DFT results

GeSi4 (R3m) / mBJ / CBM effective mass 0.29 m_e
B₂AsSb (R3m), cell parameters taken from B₂PSb / BLYP / CBM effective mass 0.30 m_e
SrAl2HfO6 (I-42m) / mBJ / CBM effective mass 1.13 m_e
SnGe3Si2N8 (Pm), +4.5% shear strain between [001] and [010] / r²SCAN+rVV10 / CBM effective mass 0.31 m_e
10H-SiC (P3m1) / DFT-r2SCAN / CBM effective mass 0.47 m_e; vs experiment: SiC (phase not stated): electron mass = 0.6 m_e
ScCu₂InO₄ (C2/m), uniaxially strained by -1.5% along [001] / GLLB-SC / CBM effective mass 0.52 m_e
SiO2 (P6222) / DFT-r2SCAN / CBM effective mass 0.52 m_e; vs experiment: SiO2 (amorphous): electron mass = 0.5 m_e (film, tunnelling effective mass, thermally grown thin oxide, Fowler-Nordheim tunnelling)
SnGePCl, two-dimensional (2D) nanosheet, +1.5% in-plane biaxial strain / DFT-PBEsol (remark: doubtful: the k-points may have missed a band edge, or a crossing of bands) / CBM effective mass 0.55 m_e
Cu₃VSe₂S₂ (Cmm2), biaxially strained by +1.2% in the (010) plane / DFT-PBE (remark: doubtful) / CBM effective mass 1.67 m_e
GeSnS3Se (P3m1) / DFT-PBE / CBM effective mass 0.38 m_e
CdSnS₂ (R3m), uniaxially strained by -1.5% along [11̄00] / r²SCAN+rVV10 / CBM effective mass 0.36 m_e
BNbO₄ (Cmmm) / rev-vdW-DF2 / CBM effective mass 0.77 m_e
In₂GaAlO₆ (P6̄m2) / mBJ / CBM effective mass 0.35 m_e
BAlN₂ (Cm) / DFT-PBE / CBM effective mass 0.73 m_e
Mg₂ZnO₃ (I4/mmm), +1.6% equibiaxial strain in (001), other strain components zero / optB88-vdW / CBM effective mass 0.28 m_e
ordered Ga₀.₅Al₀.₅Sb (Pmc2₁) / PBE+D3 (remark: doubtful) / CBM effective mass 0.08 m_e
ordered Ge₀.₂₅Si₀.₇₅O₂ (Cmmm), biaxially strained by +2.4% in the (001) plane / DFT-PBE / CBM effective mass 0.39 m_e
TiO2 (Fd-3m), -1.5% biaxial strain in the (110) plane / GLLB-SC / CBM effective mass 1.14 m_e; vs experiment: unstrained TiO2 (anatase, I41/amd): electron mass = 1 m_e (approximate)
ordered Cd₀.₂₅Zn₀.₇₅O (Cm) / DFT-PBE / CBM effective mass 0.09 m_e
LiAlBr4 (Cmmm) / PBE+D3(BJ) / CBM effective mass 0.33 m_e
InGa3AlN5 (R3m) / DFT (LDA) / CBM effective mass 0.14 m_e
CuCo₄AlSe₈ (F4̄3m) / DFT-PBE (remark: doubtful: the gap is so narrow that the bands may be inverted) / CBM effective mass 0.40 m_e
NaCaP (P-62m) / DFT-r2SCAN / CBM effective mass 0.32 m_e
TaNbV₂O₁₀ (Amm2) / LDA+U (remark: doubtful) / CBM effective mass 1.12 m_e
ordered SnSe₁.₂₅S₀.₇₅ (Cm), biaxially strained by +2% in the (010) plane / DFT-r2SCAN / CBM effective mass 0.34 m_e
Y2ScInN4 (I-4m2) / r²SCAN+D3(BJ) / CBM effective mass 0.35 m_e
K₄AgAuBi₂ (C2/m), biaxially strained by -1% in the (100) plane / DFT-r2SCAN (remark: doubtful) / CBM effective mass 0.28 m_e
ordered Si₀.₅Ge₀.₅ (Pmm2), biaxially strained by -1.5% in the (001) plane / DFT-PBE (remark: doubtful: the gap is so narrow that the bands may be inverted) / CBM effective mass 0.33 m_e
Ba2BiSbO6 (Fm-3m), -1.2% biaxial strain in the (001) plane / PBEsol+D3 / CBM effective mass 0.29 m_e
Sr₂HfTiO₆ (I4/m) / DFT (LDA) (remark: doubtful) / CBM effective mass 0.76 m_e
KCr₃O₈ (C2/m) / DFT-PBEsol (remark: doubtful: the gap is so narrow that the bands may be inverted) / CBM effective mass 1.06 m_e
B₂NP (P6̄m2), pressurized to 4.5 GPa / vdW-DF / CBM effective mass 0.15 m_e